Calculated properties

Calculations on a fluorine–nitrogen defect pair (F$_\text{O}$–N$_\text{O}$) in α-quartz SiO$_2$ in P3$_2$21 with HSE yield an E$_{bind}$ for E$_F$ at the CBM (positive = bound) of -0.65 eV.
With HSE, we obtain for a magnesium–magnesium defect pair (Mg$_\text{Al}$–Mg$_\text{Al}$) in rhombohedral LaAlO$_3$ (remark: a level of Mg_Al–Mg_Al may be missing) an E$_{bind}$ for E$_F$ at midgap (positive = bound) of -0.27 eV and an E$_{bind}$ for E$_F$ at the CBM (positive = bound) of -0.27 eV.
Calculations on N on S's site next to Re on Mo's site in 2H-MoS2 in P63/mmc with HSE (remark: the donor level of Re_Mo is probably too deep) yield an E$_{bind}$ for E$_F$ at the VBM (positive = bound) of 0.29 eV and an E$_{bind}$ for E$_F$ at the CBM (positive = bound) of 0.16 eV.
With HSE, we obtain for Al on Ge's site next to Ga on Ge's site in diamond-cubic Ge in Fd-3m an E$_{bind}$ for E$_F$ at the VBM (positive = bound) of -0.35 eV and an E$_{bind}$ for neutral defects (positive = bound) of -0.35 eV.
Calculations on an aluminum–lanthanum defect pair (Al$_\text{Si}$–La$_\text{Hf}$) in zircon-type HfSiO$_4$ with HSE (remark: Al_Si–La_Hf can rearrange into a lower defect) yield an E$_{bind}$ for neutral defects (positive = bound) of 0.22 eV.
Calculations on Hf on Ga's site next to a vacancy of O in beta-Ga2O3 in C2/m with r²SCAN (remark: Hf_Ga–v_O(+3) is lower with its parts further apart) yield an E$_{bind}$ for (Hf$_\text{Ga}$–Vac$_\text{O}$)$^{•••}$ from Hf$_\text{Ga}^{•}$ + Vac$_\text{O}^{••}$ (positive = bound) of -1.08 eV.
With HSE, we obtain for a fluorine–phosphorus defect pair (F$_\text{O}$–P$_\text{Ge}$) in quartz-type GeO$_2$ an E$_{bind}$ for Fermi level at the host's own trapped hole's level (positive = bound) of -0.55 eV and an E$_{bind}$ for E$_F$ at midgap (positive = bound) of -0.55 eV.
Calculations on a gallium–niobium defect pair (Ga$_\text{Zr}$–Nb$_\text{Zr}$) in m-ZrO$_2$ with HSE (remark: some electrons of Ga_Zr(-3) may be the host's own) yield an E$_{bind}$ for E$_F$ at the CBM (positive = bound) of -0.16 eV.
Calculations on As on C's site next to As on C's site in C in Fd-3m with r²SCAN (remark: As_C–As_C(0) is lower with its parts further apart) yield an E$_{bind}$ for (As$_\text{C}$–As$_\text{C}$)$^{×}$ from As$_\text{C}^{×}$ + As$_\text{C}^{×}$ (positive = bound) of -0.79 eV.
With HSE, we obtain for an aluminum–boron defect pair (Al$_\text{Si}$–B$_\text{Si}$) in diamond cubic Si an E$_{bind}$ for E$_F$ at the VBM (positive = bound) of 0.24 eV and an E$_{bind}$ for neutral defects (positive = bound) of 0.24 eV.